Calculated properties

an extra Co atom in hydrogenated amorphous silicon carbonitride (SiCN:H) with 21% H, charge 0, mean over cells' lowest sites / PBEsol on r2SCAN geometries (remark: not checked against measurements; the glass is a bond-switching model; the guest binds to a flaw of the glass in some cells; the glass settled further in some cells) / insertion energy relative to bulk Co 1.00 eV / E_sol (ref. free Co atom) -4.82 eV
CuAu-I GaAlAs2, Br on As's site, an ordered alloy, in the growth that favours it most, with chemical potentials relative to the elements of -1.56 eV for Br and -0.9 eV for As / r2SCAN with HSE06 band edges (remark: not checked against measurements) / E_f(q = +2, E_F = E_VBM) 0.14 eV / E_f(q = +1, E_F = E_VBM) 1.54 eV / E_f(q = 0, E_F = E_VBM) 2.94 eV / E_f(q = -1, E_F = E_VBM) 4.90 eV / E_f(q = -2, E_F = E_VBM) 6.82 eV / formation energy with the Fermi level at midgap 1.98 eV
aqueous conversion of [Ce(O2)(H2O)7]²⁺ (distorted tricapped trigonal prismatic, singlet, ligand bound by 2 O) to [Ce(O2)(H2O)5]²⁺ (pentagonal bipyramidal, singlet, ligand bound by 2 O), balanced by liquid water; ligand, in any protonation state: peroxide / LC-ωPBE-D3(BJ)/SMD//B3LYP-D4 with no outer waters (remark: not checked against measurements) / standard free energy change ΔG° at 25 °C -4.4 kJ mol⁻¹
amorphous InGaZnO_x (In/Ga/Zn molar ratio 1/4/1), O atom (neighbours Ga at 1.84 Å (which has 4 O), In at 2.05 Å (5 O), Zn at 2.06 Å (5 O)), 1 eV broadening applied, energies calibrated with the experimental ZnO peak, for defect-free quenched realization 6 after reorganising to a lower-energy structure / LAK with a full core hole on r2SCAN geometries (remark: not checked against measurements; a learned potential made the glass) / maximum cross-section σ_max of the 1st of 3 O K-edge absorption peaks 0.99 Mb / oxygen K-edge photoabsorption cross section at peak 2 of 3 0.57 Mb / O K-edge absorption cross section at the 3rd of 3 peaks 0.52 Mb